Q: What does r2SCAN give for a (10-2)-oriented surface of MgInF5 (space group No. 15)?
A: The adsorption energy of CO by the try's functional is -0.464 eV.